We ran r²SCAN+rVV10 on hexagonal Rb6HgSe4 (space group P6_3mc, no. 186) and found that its nearest neighbours (Hg–Se) is 2.73 Å and its nearest neighbours (Rb–Se) is 3.35 Å.